amorphous SiO2 with 4.1 OH per nm², C atom (in a molecule with no bond to the surface; bonded to H, 2 C and Ru; one of 10 alike) of intact adsorbed RuCp2, coverage 0.69 per nm² / r2SCAN on r2SCAN+rVV10 geometries (remark: one small patch, and a learned potential made the glass; the surface is metastable, as it has a lower form) / ground-state QTAIM charge of C: -0.10 e / final-state Bader charge of C, including the core-hole charge: -1.19 e / extra electrons in the adsorbate's Bader volumes with the core hole relative to the ground state (overestimate of charge transfer): 0.06 / max–min spread in initial-state C 1s chemical shifts among like atoms: 0.14 eV
amorphous InGaZnO₄ cooled from the melt at 270 K/ps, O atom (neighbours Ga at 1.99 Å (which has 5 O), In at 2.06 Å (4 O), In at 2.07 Å (5 O); 3.16 Å from the defect) at an O vacancy (charge 0; the missing O was bonded to 2 In, 1 Ga and 1 Zn; nearest metals Zn at 1.8 Å, In at 1.9 Å, In at 2.7 Å, Ga at 3.3 Å and Ga at 3.5 Å) / HSE06 ΔSCF on r2SCAN geometries (remark: not checked against measurements; a learned potential made the glass; includes a lasting rearrangement of the glass) / O 1s core-level binding energy shift relative to the O average in the defect-free film: -0.06 eV
β-phase Si₃N₄(0001) with mixed surface termination, 6.0 NH₂ plus 6.0 NH per nm², etch step (*N)SiF3 + HCl(g) + H2O(g) → *NH + H2O(g) + SiClF3(g) (HCl breaking the last Si-N back bond, with H2O as the proton's relay; once the site has reacted with 2 HF; the site also has a dative bond), 1.50 nm^2 surface supercell / r2SCAN+rVV10 (remark: other bonds change too; the reference surface relaxed to a lower form; the saddle covers only a later part of the step) / Bader charge of the reacting Si atom at the transition state: 3.32 e / Bader charge of the reacting N atom at the transition state: -2.29 e / Bader charge of the reacting Cl atom at the transition state: -0.72 e / Bader charge of the reacting O atom at the transition state: -1.20 e
gas-phase dissociation SiMeCl2⁺ → SiCl2 + CH3⁺ / ωB97M-V//ωB97X-D3(BJ) (remark: not checked against measurements) / 0 K dissociation energy: 4.51 eV
a single W adatom on Ta(110) with In in a quarter of its top layer / PBEsol (remark: not checked against measurements; the added element's arrangement is assumed) / activation energy for adatom exchange with a surface atom: 1.000 eV
bare (001) surface of C54-TiSi₂, surface Si atom (bonded to Si and 4 Ti, and to P of the adsorbate; 0.1 Å above the adsorbate-free surface's top heavy atom) beside reacted PH3 (split into PH2 (on Si and Ti) and H (on Si and Ti)), adsorption density 0.64 nm⁻² / RPBE ΔSCF on r2SCAN+rVV10 geometries (remark: its lab check passed, but had no case like this; the thin slab distorts; the surface is metastable, as it has a lower form; other products may be lower) / binding energy E_b of the silicon 2p3/2 level with respect to the Fermi energy after calibration to one experimental line: 99.46 eV / Si 2p3/2 chemical shift referenced to the substrate's own Si 2p3/2 line: 0.38 eV
monoclinic hafnium oxide (space group P2₁/c), complex of an aluminum-on-hafnium substitution and an oxygen-site vacancy, charge 0, spin 1/2, on the O site with 3 Hf at a mean 2.08 Å, about C1 symmetry, nucleus: Hf with 6 O at 2.03 to 2.22 Å, with the most spin / r2SCAN on HSE06 geometries / Voronoi spin population of the atom: 0.322 electrons
vacuum-separated Hf₀.₅Zr₀.₅O₂ (100) slab containing 6 cation layers and constructed from the monoclinic structure (space group P21/c), alternating Hf and Zr planes, 2 NH₃ adsorbed per 27 Å² cell on each surface / r2SCAN+rVV10 (remark: the same calculation in HSE06 missed its lab check; sensitive to the arrangement of H; the k-mesh can miss a band edge) / E_vac − E_VBM(bulk) averaged over both surfaces: 4.46 eV